Formula; Functional; Equilibrium charge state at midgap [e]; q_max (stable charge states) [e]; Lowest stable charge state [e]
C_ad on free-standing ML 2H-WSe₂; dielectric-dependent range-separated hybrid r²SCAN; 0.00; 2; -1